Calculated properties

| formula | symmetry | system | theory | remark | calculated band gap [eV] |
|---|---|---|---|---|---|
| InGa4P3Sb2 | Imm2 | -0.8% uniaxial strain along [001] | N12 | - | 0.18 |
| Ag$_2$Bi$_2$ZrO$_4$Se$_2$ | I4/mmm | biaxially strained by -0.75% in the (001) plane | r²SCAN | - | 0.98 |
| TiRuNi$_3$Al$_3$ | Amm2 | -1.6% [100] uniaxial strain | HSE | - | 0.00 |
| YAuSnS$_3$ | Cmcm | +1.5% biaxial (001) strain at constant perpendicular cell length | GGA-PBEsol | - | 0.81 |
| La2Sc4Sb2S | Cm | - | HSE | - | 0.00 |
| CaV$_2$O$_5$ | Pmmn | - | r²SCAN | not the ground state | 0.88 |
| CsRbCa$_2$Bi$_2$ | P4mm | - | DD-r2SCANH | - | 1.93 |
| YGa$_3$ | I4/mmm | - | r2SCAN+SOC | - | 0.00 |